First-principles data

Task: estimate the HSE result for PdAg₂(100) surface (space group #62) (film thickness 11.5 Å).
Answer: electron work function 4.39 eV

Task: estimate the GGA-PBEsol result for Cu₇Zn₂(101̄0) surface (space group #189) (film thickness 6.0 Å).
Answer: electron work function 4.69 eV